Calculated properties

GaN in P63mc, ordered alloy with Al on 1 of 2 Ga sites, wurtzite structure, neutral GaAlN2 cell of symmetry P3m1, Al fills whole (0001) planes, in tension along [0001], other stresses relaxed by r2SCAN → separation of the gallium–nitrogen neighbours most extended by the load at 12.5% applied tensile strain 2.201 Å, separation of the gallium–nitrogen neighbours most extended by the load at 15% applied tensile strain 2.306 Å, separation of the gallium–nitrogen neighbours most extended by the load at 16.2% applied tensile strain 2.364 Å, separation of the gallium–nitrogen neighbours most extended by the load at 17.5% applied tensile strain 2.452 Å